When an O atom (bonded to 1 In and 2 Ga; 2.88 Å from the defect) at interstitial H (charge +1; as a hydroxyl; nearest metals Ga at 2.3 Å, Ga at 2.3 Å, Zn at 2.5 Å, In at 2.9 Å and In at 3.0 Å) in amorphous InGaZnO4 with a low mass density of 5.53 g cm⁻³ is calculated with DFT-r2SCAN (remark: such values missed their lab check; a learned potential made the glass; includes a lasting rearrangement of the glass), the quadrupole coupling C_Q of ¹⁷O is 5.10 MHz and the field-gradient asymmetry η is 0.22.